Within DFT-r2SCAN, Na₅GeP₃ (space group P2₁/c) is found to have an average Bader volume per Na atom of 10.3 Å3, an average Bader volume per Ge atom of 17.2 Å3 and an average Bader volume per P atom of 41.3 Å3.

LiGa₃I₄ (space group I4/mmm) was studied in r²SCAN+rVV10, where its average Bader volume per Li atom equals 4.7 Å3, its average Bader volume per Ga atom equals 23.6 Å3 and its average Bader volume per I atom equals 46.5 Å3.

Within DFT-r2SCAN, ZrTa₂P (space group Cmcm) is found to have an average Bader volume per Zr atom of 14.8 Å3, an average Bader volume per Ta atom of 18.4 Å3 and an average Bader volume per P atom of 18.3 Å3.

Within r²SCAN+rVV10, KHSe₃ (space group P1̄) is found to have an average Bader volume per K atom of 21.5 Å3, an average Bader volume per H atom of 8.7 Å3 and an average Bader volume per Se atom of 33.5 Å3.

Within r²SCAN+rVV10, RbMg₂TlBi₂ (space group P4mm) is found to have an average Bader volume per Rb atom of 30.4 Å3, an average Bader volume per Mg atom of 8.3 Å3, an average Bader volume per Tl atom of 39.3 Å3 and an average Bader volume per Bi atom of 56.7 Å3.

Sr3Ag4Zn4 (space group Immm) was studied in DFT-r2SCAN, where its average Bader volume per Sr atom equals 20.7 Å3, its average Bader volume per Ag atom equals 28.9 Å3 and its average Bader volume per Zn atom equals 22.1 Å3.

Within r²SCAN+rVV10, RbLi₂CuSe₂ (space group I4/mmm) is found to have an average Bader volume per Rb atom of 29.1 Å3, an average Bader volume per Li atom of 3.9 Å3, an average Bader volume per Cu atom of 20.5 Å3 and an average Bader volume per Se atom of 43.9 Å3.

Within DFT-r2SCAN, HoFe₆Sn₆ (space group Immm) is found to have an average Bader volume per Ho atom of 16.3 Å3, an average Bader volume per Fe atom of 13.6 Å3 and an average Bader volume per Sn atom of 21.4 Å3.

Within DFT-r2SCAN, BaCaMg₂Au₄ (space group R3̄m) is found to have an average Bader volume per Ba atom of 28.9 Å3, an average Bader volume per Ca atom of 14.3 Å3, an average Bader volume per Mg atom of 7.6 Å3 and an average Bader volume per Au atom of 34.6 Å3.

Mg2InGa8 (space group P4/mmm) was studied in DFT-r2SCAN, where its average Bader volume per Mg atom equals 6.2 Å3, its average Bader volume per In atom equals 25.3 Å3 and its average Bader volume per Ga atom equals 21.7 Å3.

Within r²SCAN+rVV10, Rb₃AuPo (space group P6₃/m) is found to have an average Bader volume per Rb atom of 33.7 Å3, an average Bader volume per Au atom of 41.3 Å3 and an average Bader volume per Po atom of 73.0 Å3.

Within DFT-r2SCAN, La3Mg2Co2 (space group C2/m) is found to have an average Bader volume per La atom of 30.0 Å3, an average Bader volume per Mg atom of 26.0 Å3 and an average Bader volume per Co atom of 23.7 Å3.

Within DFT-r2SCAN, Zr₆RhAu (space group Pm3̄) is found to have an average Bader volume per Zr atom of 17.7 Å3, an average Bader volume per Rh atom of 28.1 Å3 and an average Bader volume per Au atom of 29.1 Å3.

Within DFT-r2SCAN, Ba2AlPaO6 (space group Fm-3m) is found to have an average Bader volume per Ba atom of 21.7 Å3, an average Bader volume per Al atom of 3.4 Å3, an average Bader volume per Pa atom of 14.8 Å3 and an average Bader volume per O atom of 13.3 Å3.

Within DFT-r2SCAN, BaAuGa₃ (space group Cmcm) is found to have an average Bader volume per Ba atom of 25.6 Å3, an average Bader volume per Au atom of 27.3 Å3 and an average Bader volume per Ga atom of 19.7 Å3.

Within DFT-r2SCAN, LiAc₂SbO₆ (space group C2/m) is found to have an average Bader volume per Li atom of 3.0 Å3, an average Bader volume per Ac atom of 20.6 Å3, an average Bader volume per Sb atom of 8.5 Å3 and an average Bader volume per O atom of 13.3 Å3.